Simulation summary

When BaYAgTe3 (Cmcm) is calculated with r²SCAN+rVV10, the density ρ is 6.19 g/cc and the cohesion energy is 4.37 eV atom⁻¹. We ran DFT-PBE on TmIrPtSi2 (P4/nmm) and found that its density ρ is 12.11 g/cc and its DOS at EF is 0.30 per eV per atom. When CaGdMg2 (Fm-3m) is calculated with DFT-PBE, the E_f is -0.08 eV atom⁻¹. We ran r²SCAN+U on FeGaO3 (Pna21) and found that its density ρ is 5.99 g/cc. Measurements on FeGaO3 (orthorhombic, Pna21) find a density of 5.53 g/cm³ (single crystal, X-ray density, Ga(2-x)Fe(x)O3 with x near 1, X-ray diffraction). We ran BEEF-vdW on ThNiSi (I41md) and found that its E_f is -0.82 eV atom⁻¹. When RbAuBr3Cl (Pc) is calculated with PBEsol, harmonic, the softest optical mode frequency at q = 0 in GGA-PBEsol (negative if unstable) is 22 cm⁻¹, the ω_max(Γ) (PBEsol, no NAC) is 328 cm⁻¹, the lowest cell-doubling zone-boundary phonon frequency from PBEsol (imaginary frequencies given as negative) is 13 cm⁻¹, the PBEsol minimum phonon frequency ω_min (negative if imaginary, otherwise set to 0) is 0 cm⁻¹, the upper edge of the PBEsol phonon spectrum is 332 cm⁻¹ and the PBEsol mean phonon frequency ⟨ω⟩ is 107 cm⁻¹. When RbMn2O3 (C2221) is calculated with r²SCAN+U, the theoretical band gap Eg is 0.79 eV. We ran hybrid DFT (HSE06) on K2CuAuBr6 (P21/c) and found that its theoretical band gap Eg is 0.66 eV. We ran DFT (r2SCAN) on LaOsTcO6 (P312) and found that its E_f is -2.08 eV atom⁻¹. We ran DFT-PBE on B32 LiGa and found that its density ρ is 4.17 g/cc, its energy above the convex hull of competing phases is -17 meV per atom, its cohesion energy is 2.44 eV atom⁻¹ and its DOS at EF is 0.16 per eV per atom. When La3AgGeS7 (P63) is calculated with hybrid DFT (HSE06), the theoretical band gap Eg is 2.81 eV. Experimentally, La3AgGeS7 (P63) has a band gap of 2.5 eV (hexagonal). We ran DFT (r2SCAN) on CuZn2AlTe4 (Pmn21) and found that its net spin moment is 0.00 μB/atom. When bismuth iron chromium oxide (R3) is calculated with r²SCAN+U, the theoretical band gap Eg is 1.83 eV. When Bi2FeCrO6 (phase not stated) is measured, the band gap is 1.5 eV (solar cell absorber, gap depends on Fe/Cr ordering). When LiMgAlF6 (P312) is calculated with DFT (r2SCAN), the K0 is 104 GPa. We ran DFT (r2SCAN) on TiTa3Se2 (P4mm) and found that its theoretical band gap Eg is 0.00 eV. We ran DFT-PBE on Li2Ce2Cu8Al7 (C2/m) and found that its cell volume per atom is 15.6 Å³/atom. When TiMoP2 (Imm2) is calculated with DFT-PBE, the E_f is -0.94 eV atom⁻¹. We ran DFT (r2SCAN) on Ru3As4Te2 (P21/c) and found that its net spin moment is 0.00 μB/atom. We ran DFT-PBE on CsHg4Bi3 (P4/mmm) and found that its E_f is -0.10 eV atom⁻¹. When BaPdZnP2 (I-4m2) is calculated with DFT (r2SCAN), the shear modulus is 26.8 GPa and the tensile modulus is 70.9 GPa. When aurous chloride (Cmme) is calculated with hybrid DFT (HSE06), the theoretical lowest direct bandgap is 3.02 eV. We ran r²SCAN+U with independent particles and HSE06's gap, at 589 nm on LaCrO4 (P6222) (gap: HSE06, wavelength: 589, thickness: 500) and found that its n at 589 nm (for ħω < direct Eg) is 2.04 and its refractive-index anisotropy Δn at 589 nm (when below the direct energy gap) is 0.197. When ZnMn2Te4 (I-4) is calculated with DFT (r2SCAN), the net spin moment is 1.14 μB/atom. We ran DFT-PBE on NbWC2 (P-6m2) and found that its net spin moment is 0.00 μB/atom.